Calculations on gaseous TaCl2(OH)⁻ (doublet, rearranged, anion of: dichloro(hydroxo)tantalum) with B2GP-PLYP-D3(BJ)//ωB97X-D3(BJ) yield a relative electronic energy of the quartet state (doublet = 0) of 0.34 eV.